First-principles data

Compound & Symmetry & Functional & Result \\
\hline
TaNi$_{12}$Sn$_3$ & #123 & r²SCAN & average QTAIM atomic volume of Ta 12.4 Å³; average QTAIM atomic volume of Ni 11.8 Å³; average QTAIM atomic volume of Sn 14.8 Å³ \\
Sc$_2$BiSb & #194 & r2SCAN+rVV10 & average QTAIM atomic volume of Sc 12.5 Å³; average QTAIM atomic volume of Bi 40.5 Å³; average QTAIM atomic volume of Sb 39.2 Å³ \\
Ca$_8$IrSn$_2$ & #12 & r²SCAN & average QTAIM atomic volume of Ca 18.0 Å³; average QTAIM atomic volume of Ir 67.7 Å³; average QTAIM atomic volume of Sn 62.0 Å³ \\
Y$_6$Ir$_5$Pd & #71 & r²SCAN & average QTAIM atomic volume of Y 13.9 Å³; average QTAIM atomic volume of Ir 26.9 Å³; average QTAIM atomic volume of Pd 23.4 Å³ \\
TlAgBeF$_4$ & #11 & r²SCAN & average QTAIM atomic volume of Tl 25.9 Å³; average QTAIM atomic volume of Ag 18.2 Å³; average QTAIM atomic volume of Be 1.3 Å³; average QTAIM atomic volume of F 13.8 Å³ \\
HfCr$_2$ & #194 & r²SCAN & average QTAIM atomic volume of Hf 14.5 Å³; average QTAIM atomic volume of Cr 15.2 Å³ \\
SrPtBi & #62 & r2SCAN+rVV10 & average QTAIM atomic volume of Sr 18.9 Å³; average QTAIM atomic volume of Pt 29.5 Å³; average QTAIM atomic volume of Bi 28.4 Å³ \\
K$_8$HI$_4$Cl$_3$ & #166 & r2SCAN+rVV10 & average QTAIM atomic volume of K 22.8 Å³; average QTAIM atomic volume of H 29.2 Å³; average QTAIM atomic volume of I 58.4 Å³; average QTAIM atomic volume of Cl 40.9 Å³ \\
Y$_8$CTe$_4$S$_3$ & #166 & r²SCAN & average QTAIM atomic volume of Y 16.2 Å³; average QTAIM atomic volume of C 23.1 Å³; average QTAIM atomic volume of Te 38.8 Å³; average QTAIM atomic volume of S 28.0 Å³ \\
La$_2$IrPdCu & #129 & r²SCAN & average QTAIM atomic volume of La 22.3 Å³; average QTAIM atomic volume of Ir 31.4 Å³; average QTAIM atomic volume of Pd 25.2 Å³; average QTAIM atomic volume of Cu 14.9 Å³ \\
CaLaY$_2$In$_4$ & #166 & r²SCAN & average QTAIM atomic volume of Ca 15.1 Å³; average QTAIM atomic volume of La 25.2 Å³; average QTAIM atomic volume of Y 19.5 Å³; average QTAIM atomic volume of In 36.5 Å³ \\
K$_5$AmO$_6$ & #12 & r²SCAN & average QTAIM atomic volume of K 19.9 Å³; average QTAIM atomic volume of Am 13.2 Å³; average QTAIM atomic volume of O 16.8 Å³ \\